Simulation summary

* Ge5Te6 [R-3m], (01-18) surface plane: r2SCAN meta-GGA (remark: perhaps lowered by a distortion) specific surface energy 0.17 J m-2
* CsCl-type GdAl, (3 1 0) surface plane: r2SCAN meta-GGA specific surface energy 1.31 J m-2
* zinc-blende CdS [F-43m], (110) surface: r2SCAN meta-GGA specific surface energy 0.46 J m-2
* Ba2Sr2CaTi5O15 [Amm2], (1 2 0) surface plane: r2SCAN meta-GGA specific surface energy 1.25 J m-2
* Hf3Zr2Si4 [P21/c], (100) surface: r2SCAN meta-GGA specific surface energy 1.82 J m-2
* Li2HgTl [P4/mmm], (1 0 0) surface plane: r2SCAN+rVV10 specific surface energy 0.74 J m-2
* K4Nb3O10 [I4/mmm], (0 0 1) surface plane: r2SCAN meta-GGA specific surface energy 0.22 J m-2
* alpha-ScO(OH) [Pnma], (1 0 0) surface plane: r2SCAN meta-GGA specific surface energy 0.83 J m-2